The band of the symmetric Si-Cl stretch of Cl bonded to Si (mixed with the skeletal bend at Si bonded to C, two Cl and N; one mode per cell) at the reacting site after the step N-H* + Si(nPr)Cl3 → N-Si(nPr)Cl2* + HCl on β-Si3N4(0001) with 6.0 NH2 and 6.0 NH per nm² (1.5 nm² cell) was studied in rev-vdW-DF2 (remark: the product may have lower forms), where its mean length of the bonds involved in the stretch equals 2.090 angstrom.

The reaction Fe* + 2 Cl* + 2 Hacac(g) → Fe vacancy + Fe(acac)2(g) + 2 HCl(g) at a top Fe atom (originally bonded to 5 Cl) on FeCl2(10-14) (1.50 nm² cell) was studied in RPBE//r2SCAN+rVV10 (remark: r2SCAN+rVV10 missed its lab check on which materials etch; includes a rearrangement of the surface; its electronic state is in doubt; the vacancy's form may be peculiar to r2SCAN+rVV10), where its total reaction energy per atom removed equals 0.09 eV.

the gas-phase dissociative electron attachment e⁻ + TiHCl3 → TiCl3⁻ + H was studied in ωB97M-V//ωB97X-D3(BJ) (remark: not checked against measurements; unsure, as CCSD(T) disagrees), where its 0 K thermochemical threshold energy equals -0.16 eV.

Within HSE06 on r2SCAN geometries, an O atom (bonded to 2 Ga and 2 Zn; to 2 Ga and 1 Zn without the defect; 3.76 Å from the defect) at interstitial H (charge +1; as a hydroxyl; nearest metals In at 2.5 Å, Zn at 2.6 Å, Zn at 2.8 Å, Ga at 2.9 Å and Zn at 3.2 Å) in amorphous InGaZnO4 of low density (5.53 g/cm³) (remark: such values missed their lab check; a learned potential made the glass) is found to have a ¹⁷O quadrupole coupling constant (C_Q) of 4.16 MHz.

Within PBEsol on r2SCAN+rVV10 geometries, an unsupported (100) nanosheet comprising 7 cationic layers of antipolar Pbca-ZrO2 (indices in the a, b, c = 10.1, 5.3, 5.1 Å setting, adsorbate-free) (remark: not checked against measurements) is found to have an E_surf (mean of both faces) of 1.83 J/m², a relative energy ΔE referenced to monoclinic P21/c bulk of 477.3 meV per cation, a ΔE_bulk of the parent phase relative to the m-phase (P21/c) of 41.0 meV per cation and an absolute vacuum-level difference between the two surfaces of 0.13 eV.

An ordered monolayer of the alcohol C4H10O (R-OH → RO* + ½ H2, R = butyl) on bare Ru(0001) substrate was studied in rev-vdW-DF2 (remark: this kind of calculation missed its lab check), where its energetically most favorable coverage on a per-molecule basis (out of 3.97, 4.54 and 5.29) equals 3.97 molecules/nm².

Within B2GP-PLYP-D3(BJ)//ωB97X-D3(BJ), dissociative electron ionisation of an isolated BHBr molecule giving neutral BBr, H⁺ and 2 outgoing electrons (remark: not checked against measurements) is found to have a 0 K thermochemical threshold energy of 16.42 eV.

Within optB88-vdW//rev-vdW-DF2, the dissociation of Al(CH3CH(CH2)CH3)3I* into Al(CH3CH(CH2)CH3)2I* and CH3CH(CH2)CH3* on Al-terminated Al3Ta(110) (remark: this method puts whole depositions too far uphill) is found to have a ΔE_rxn (species adsorbed separately) of -0.27 eV.